Simulation summary

HSE06 on r2SCAN+rVV10 geometries run on Pca2_1 ZrO2 (101) slab in vacuum (8 cation layers), polar axis along c, under -1.5% biaxial strain, clean surfaces labeled by the as-cut polarization (remark: not checked against measurements; the film left that phase as it relaxed, and what it became depends on the search) finished: (E_slab − N·E_bulk)/(2A), with E_bulk at the same strain as the slab = 1.697 J m-2, energy relative to the unstrained bulk monoclinic (P21/c) phase = 555.1 meV per cation, vacuum-level shift on going from the negatively to the positively polarised face = 0.01 eV
r2SCAN on r2SCAN+rVV10 geometries run on slab model of the monoclinic HfO2 (111) surface (P21/c, free-standing, 2 cation layers), pristine surfaces, 2D lattice optimized, areas of the initial as-cut cell (remark: not checked against measurements; the film left that phase as it relaxed, and what it became depends on the search) finished: slab energy in excess of the bulk crystal divided by the total area of both surfaces = 1.004 J m-2, energy difference E − Em (m: bulk monoclinic P21/c phase) = 761.1 meV per cation, size of the vacuum-level shift from one face to the other = 0.00 eV